First-principles data

## cubic InSb (110)/tetragonal BAsO4 (100)
r2SCAN+rVV10 results
work of interfacial separation: 0.432 J/m^2
minimum distance across the interface d_min: 2.36 Å
dipole potential step across the interface: -0.0601 eV

## Fm-3m Al(100) on Fm-3m Rh2P(111)
r2SCAN+rVV10 results
work of interfacial separation: 3.13 J/m^2
minimum distance across the interface d_min: 2.35 Å
work function of Al minus that of Rh2P: -0.396 eV

## trigonal BaMg2P2 (10-11)/cubic InP (100), lattice match 4
r2SCAN+rVV10 results
work of interfacial separation: 0.990 J/m^2
minimum distance across the interface d_min: 2.59 Å
dipole potential step across the interface: -1.36 eV

## cubic Nb (100)/tetragonal Zr3GeO8 (001)
r2SCAN+rVV10 results
remark: this method failed a lab check: work of separation
work of interfacial separation: 3.22 J/m^2